First-principles data

compound; symmetry; case; functional; result
InGa₂Al₃N₆; #156; -; DFT-r2SCAN; static dielectric constant κ 9.4
ordered Mg₀.₂₅Cd₀.₂₅Zn₀.₅O; #156; (0001)-plane biaxial strain: -1%; HSE06@PBE; theoretical bandgap energy 1.82 eV
CdSn₂O₅; #63; (001)-plane biaxial strain: -3%; PET-OMat-S (machine-learned potential); mean atomic volume 14.2 A^3/atom
CdZn₅S₆; #156; -; DFT-PBE; mean atomic volume 21.1 A^3/atom
Fe₂Pt₃Pd₃; #99; -; EAM (force field); mean atomic volume 13.9 A^3/atom
ordered Hf₀.₂₅Zr₀.₇₅N; #123; (001)-plane biaxial strain: +1.2%; RPBE; N(E_F) 0.315 states/eV per atom
HfZrNbN₃; #11; -; revPBE; mean atomic volume 11.8 A^3/atom
CoAgCu; #44; at 3 gigapascals; DFT-PBEsol; "lattice parameter a 2.612 angstrom; b-axis lattice constant 3.568 angstrom; unit cell dimension c 8.161 angstrom; ρ 10.06 g/cm³; avg. NN distance r_NN 2.546 angstrom; shortest bond length from Cu to its first coordination sphere 2.512 angstrom"